Calculated properties

Compound & Space group & Case & experiment & Functional & Remark & Semilocal ionisation energy [eV] & Semilocal electron affinity [eV] \\
\hline
barium yttrium oxide(100) surface & Pmmn & - & - & r2SCAN+rVV10 & - & 2.69 & -1.26 \\
NaGeSi2BO8(001) surface & P-1 & - & - & r2SCAN+rVV10 & - & 8.35 & 3.27 \\
aluminum antimonate(100) surface & I41md & - & - & r2SCAN+rVV10 & - & 8.22 & 5.83 \\
MgO & Fm-3m & (100) surface, against: Si & ionisation energy 6.7 eV (rock-salt, (100) face); MgO (Fm-3m): electron affinity 1.2 eV & r2SCAN+rVV10 & - & 5.46 & -0.31 \\
NdLi2CsAs2(0001) surface & P-3m1 & - & - & r2SCAN+rVV10 & 4f levels left out & 1.20 & 0.24 \\
Ti4Ga2NaKO12(001) surface & P21/m & against: Si & - & r2SCAN+rVV10 & - & 5.14 & 1.59 \\
LaAsO3(110) surface & P21/m & - & - & r2SCAN+rVV10 & - & 5.65 & 2.51 \\
In2SeS2(0001) surface & P-3m1 & - & - & r2SCAN+rVV10 & about 1.7 eV more on a face of like energy & 5.52 & 4.26 \\